Simulation summary

We ran r2SCAN meta-GGA on Pb2Pd3Te2 [No. 59] and found that its DOS near EF (about ±0.4 eV) is 0.308 states/eV per atom.

We ran DFT (PBEsol) on a substitutional Er impurity at the Sc site (Er_Sc) in AgSc2Si2 [No. 127] (1-in-12 replacement) and found that its DOS near EF (about ±0.4 eV) is 0.654 states/eV per atom, its spin polarisation of the electronic states near the Fermi level is -24.23 %, its total magnetic moment per cell is 2.629 μB and its highest spin moment of any atom is 2.602 μB.

When Ba2ScHfO6 [Fm-3m] is calculated with r2SCAN-L, the DOS near EF (about ±0.4 eV) is 0.734 states/eV per atom.

We ran HSE06 hybrid DFT on neutral Ti on the Mo site (Ti_Mo) (next to 7 Nb and 1 Ti) in Mo6Nb5Ti [No. 71] (supercell of 24 atoms) and found that its DOS near EF (about ±0.4 eV) is 0.765 states/eV per atom.

We ran r2SCAN meta-GGA on Nb3Se8W [No. 8] and found that its DOS near EF (about ±0.4 eV) is 0.529 states/eV per atom.

We ran DFT-LDA on Ga substituting for Al (site 1 of 3) in LaScAl4 [Pmma] (1 in 16) and found that its DOS near EF (about ±0.4 eV) is 0.568 states/eV per atom.

We ran DFT-LDA on a neutral Y vacancy (V_Y) (next to 3 Sc and 9 Y) in Sc2Y3 [No. 166] (supercell of 35 atoms) and found that its DOS near EF (about ±0.4 eV) is 1.752 states/eV per atom.

We ran HSE06 hybrid DFT on Al6CuRu7 [No. 123] and found that its DOS near EF (about ±0.4 eV) is 0.685 states/eV per atom.

We ran r2SCAN meta-GGA on a substitutional Y impurity at the La site (Y_La) in LaRuSi2 [No. 11] (1-in-8 replacement) and found that its DOS near EF (about ±0.4 eV) is 0.388 states/eV per atom.

When a substitutional Ag impurity at the Ir site (Ag_Ir) (site 1 of 3) in Ge3Ir4La2Rh [No. 21] (1-in-12 replacement) is calculated with HSEsol, the DOS near EF (about ±0.4 eV) is 0.460 states/eV per atom.

We ran r2SCAN+D3(BJ)-ATM on C4Ge2Si5Sn [No. 25] and found that its DOS near EF (about ±0.4 eV) is 0.106 states/eV per atom.

We ran r2SCAN meta-GGA on a substitutional Na impurity at the Cr site (Na_Cr) in C15 Cr2Ta (1-in-16 replacement) and found that its DOS near EF (about ±0.4 eV) is 0.730 states/eV per atom.

We ran r2SCAN+rVV10 on a substitutional Te impurity at the Se site (Te_Se) (site 3 of 4) in Mo3S4Se4Ta [No. 1] (1-in-8 replacement) and found that its DOS near EF (about ±0.4 eV) is 0.281 states/eV per atom.

We ran WC on AlAsInSb [No. 59] and found that its DOS near EF (about ±0.4 eV) is 0.394 states/eV per atom.

We ran r2SCAN meta-GGA on a substitutional S impurity at the O site (S_O) (site 3 of 3) in LiO6Pb2Ru [No. 14] (1-in-24 replacement) and found that its DOS near EF (about ±0.4 eV) is 0.198 states/eV per atom, its spin polarisation of the electronic states near the Fermi level is 8.63 %, its total magnetic moment per cell is 6.156 μB and its highest spin moment of any atom is 1.255 μB.

When a neutral Zn vacancy (V_Zn) in MnNi2Zn [No. 225] (supercell of 32 atoms) is calculated with r2SCAN+rVV10, the DOS near EF (about ±0.4 eV) is 0.315 states/eV per atom, the spin polarisation of the electronic states near the Fermi level is 10.47 %, the total magnetic moment per cell is 38.68 μB and the highest spin moment of any atom is 3.747 μB.

We ran r2SCAN meta-GGA on Cu2ZnPbTe4 [Fmm2] and found that its DOS near EF (about ±0.4 eV) is 0.334 states/eV per atom.

When Cu4InLa2Zn3 [No. 115] is calculated with DFT (PBEsol), the DOS near EF (about ±0.4 eV) is 0.669 states/eV per atom.

When a neutral Zr vacancy (site 4 of 4) in HfZr4TiN6 [Pm] (24-atom cell) is calculated with v2-sregTM, the DOS near EF (about ±0.4 eV) is 0.307 states/eV per atom.

When a neutral Cu vacancy (V_Cu) in Al2Cu4TiZn [No. 123] (supercell of 32 atoms) is calculated with DFT (PBEsol), the DOS near EF (about ±0.4 eV) is 0.428 states/eV per atom.

When neutral Ga on the Pt site (Ga_Pt) in Ga2Pt3Sr [No. 191] (supercell of 36 atoms) is calculated with HSE06 hybrid DFT, the DOS near EF (about ±0.4 eV) is 0.274 states/eV per atom.

When Al2CuNi3 [No. 123] is calculated with WC, the DOS near EF (about ±0.4 eV) is 0.485 states/eV per atom.

When a substitutional Mo impurity at the Nb site (Mo_Nb) (site 3 of 7) in Al4C4Nb7Ti [No. 156] (14.3% Mo-doped) is calculated with DFT (PBEsol), the DOS near EF (about ±0.4 eV) is 0.394 states/eV per atom.

We ran HSE06 hybrid DFT on a substitutional Cd impurity at the Zn site (Cd_Zn) (next to 2 Cu, 4 Ir and 6 Zn) in CuIr2Zn5 [No. 139] (1-in-20 replacement) and found that its DOS near EF (about ±0.4 eV) is 0.274 states/eV per atom.